First-principles data

DFT (r2SCAN) run on Cu3 Si1 [P6_3/mmc] finished: reflectance (λ = 450 nm) = 54 %, reflectance (λ = 550 nm) = 53 %, reflectance (λ = 633 nm) = 41 %, reflectance (λ = 650 nm) = 40 %
DFT (r2SCAN) run on Sr2AgAu3Ga4 [P-4m2] finished: orbital-resolved DOS at E_F for Sr 4d (eV⁻¹ per Sr atom) = 0.51, orbital-resolved DOS at E_F for Ag 4d (eV⁻¹ per Ag atom) = 0.070, orbital-resolved DOS at E_F for Au 5d (eV⁻¹ per Au atom) = 0.10, orbital-resolved DOS at E_F for Ga 4s (eV⁻¹ per Ga atom) = 0.046, orbital-resolved DOS at E_F for Ga 4p (eV⁻¹ per Ga atom) = 0.56
r2SCAN+rVV10 run on Au1 Rb1 Te1 [Pmma] finished: elastic modulus c11 = 34.4 GPa, elastic modulus c12 = 11.0 GPa, elastic modulus c13 = 19.3 GPa, elastic modulus c22 = 26.1 GPa, elastic modulus c23 = 10.7 GPa, elastic modulus c33 = 31.3 GPa
r2SCAN+U run on Cr1 K4 O4 [P-1] finished: E_above_hull = 0.0 meV atom⁻¹, mass per unit volume = 2.74 g/cm³
r2SCAN+rVV10 run on Ba5 In4 Sb6 [Pmmn] finished: minimum In–Sb interatomic distance = 2.82 angstrom, minimum Ba–In interatomic distance = 3.42 angstrom, minimum Ba–Sb interatomic distance = 3.45 angstrom
r2SCAN+rVV10 run on Ce3 Ge1 Na3 S8 [R-3m] finished: number of electrons in occupied 5d states per Ce atom = 2.0, number of electrons in occupied 4f states per Ce atom = 1.0, DOS-weighted average of E − E_F over occupied Ce 4f states = -1.14 eV, number of electrons in occupied 4s states per Ge atom = 1.9, DOS-weighted average of E − E_F over occupied Ge 4s states = -6.00 eV, number of electrons in occupied 4p states per Ge atom = 1.8
DFT (r2SCAN) run on Ca2 Sr1 Zn2 [Cmmm] finished: formation enthalpy = -0.19 eV atom⁻¹
DFT (r2SCAN) run on La2Pd6Al [P-3m1] finished: bulk modulus B = 116 GPa